SevenNet-0 (machine-learned potential) predicts that Ca₂LaO₆Ta (R3̄, no. 148) has a lowest q = 0 optical phonon frequency ν_opt (minus sign if imaginary) of 120.4 cm⁻¹.
r2SCAN+D3(BJ) predicts that 2H-NbS₂ ((0001) in-plane biaxial strain of +1.2%) has a lowest q = 0 optical phonon frequency ν_opt (minus sign if imaginary) of 34.27 cm⁻¹.